C2H4O2N2 (P-1) was studied in r²SCAN+D4, where its field gradient Vzz at N equals -5.26 10²¹ V/m², its asymmetry η of the gradient at N equals 0.36 and its frequency of ¹⁴N's highest NQR line equals 2.183 MHz. Within r²SCAN+D4, CN2Zn (I-42d) is found to have a field gradient Vzz at N of 1.79 10²¹ V/m², an asymmetry η of the gradient at N of 0.63 and a frequency of ¹⁴N's highest NQR line of 0.802 MHz. Within r²SCAN+D4, N2OSi2 (Cmc2_1) is found to have a field gradient Vzz at N of -4.61 10²¹ V/m², an asymmetry η of the gradient at N of 0.05 and a frequency of ¹⁴N's highest NQR line of 1.735 MHz. C2N4Si (Pn-3m) was studied in r²SCAN+D4, where its field gradient Vzz at N equals 4.27 10²¹ V/m², its asymmetry η of the gradient at N equals 0.00 and its frequency of ¹⁴N's highest NQR line equals 1.583 MHz.